DFT results

## Mg3Cd3SeTe5 (space group #8)
PBEsol+D3(BJ) results
remark: doubtful: it includes the strain energy of another functional's geometry
enthalpy of mixing ΔH_mix from the Cm end members Cd6SeTe5 and Mg6SeTe5: 3.919 meV per atom